Calculated properties

| Compound | Space group | Functional | Remark | Mixing enthalpy with respect to P-1 HfSnSe$_4$ and P-1 ZrSnSe$_4$ [meV/atom] |
|---|---|---|---|---|
| HfZrSn2Se8 | P-1 | rMS-RPBEl | doubtful: it includes the strain energy of another functional's geometry | 0.128 |